r²SCAN gives Ni replacing Al at the coincidence heterointerface of RuAl(110) and the Ti-terminated (111) face of TiN (area per solute 1.64 nm², supercell with 13:21 surface cells, rotation angle 11.3°, in-plane strains in TiN of 1.7% and -1.2%) (remark: not checked against measurements; an idealized interface, with no sites tried inside the TiN) an E_seg at the most stable segregation site, relative to a substitutional site in bulk RuAl (negative if bound) of -0.37 eV. GGA-PBEsol gives Co substituting for Al at the Σ7 (321)[-111] symmetric tilt grain boundary in CsCl-type RuAl (one solute atom per 1.00 nm²) (remark: not checked against measurements) an E_seg at the most stable segregation site, relative to a substitutional site in bulk RuAl (negative if bound) of -0.56 eV.